Computed values

At the HSE06 level, a Hf–O defect pair (Hf_Al–O_i) in alpha-Al2O3 in R-3c, rhombohedral (charge state 0, total spin 1/2, approximate point group C1) (remark: this charge is never the stable one) shows a total net spin on aluminum atoms of -0.02 electrons, a total net spin on hafnium atoms of 0.02 electrons and a total net spin on oxygen atoms of 1.00 electrons.